First-principles data

monoclinic AlGa5PAs2Sb3 (space group #6); LDA; enthalpy of mixing ΔH_mix from the Pm end members Ga6PAs2Sb3 and Al6PAs2Sb3 8.274 meV per atom